| Formula | Symmetry | Case | Functional | Density of states within about 0.2 eV of the Fermi level [states/eV per atom] | Mean Fermi velocity [10⁵ m/s] | Energy relative to the unstrained cell [meV/atom] | Mean in-plane stress, positive in tension [GPa] |
|---|---|---|---|---|---|---|---|
| L12 TiPd3 | Pm-3m | -2% biaxial strain in the (111) plane | PBEsol | 0.521 | 2.200 | 16.74 | -9.571 |